## Li2TlAsBr6 [R-3]
HSE results
theoretical bandgap energy: 3.19 eV

## Ca4B2O6BrCl [P3m1]
r²SCAN results
ε_s: 12.9